Na₂DyTcO₆ (P2₁/c) by r2SCAN (remark: 4f moments left out) => net magnetization 0.0 μB/atom
MgHf₂TiN₄ (P-3m1) by r2SCAN => net magnetization 0.0 μB/atom
Sr3GaN3 (P63/m) by r2SCAN => net magnetization 0.0 μB/atom
GaSnS₃Cl (R-3) by r²SCAN+rVV10 => net magnetization 0.0 μB/atom